DFT results

HfP (space group Fm-3m, #225) by r2SCAN meta-GGA => formation energy -1.37 eV per atom
Li2CdF4 (space group Cmmm) by r2SCAN meta-GGA => formation energy -2.81 eV per atom
CaMgTi2O6 (space group P42mc) by r2SCAN meta-GGA => formation energy -3.31 eV per atom
ScYO3 (space group R3c, #161) by r2SCAN meta-GGA => formation energy -3.83 eV per atom
SrHCl (space group P4/nmm, #129) by r2SCAN meta-GGA => formation energy -1.82 eV per atom
Bi2Na (space group P4/mmm, #123) by r2SCAN+rVV10 => formation energy -0.18 eV per atom
ordered Ag2Br2.5Cl0.5 (space group Cm, #8) by r2SCAN+rVV10 => formation energy -0.36 eV per atom
Ba8Ge (space group Fm-3m, #225) by r2SCAN meta-GGA => formation energy -0.15 eV per atom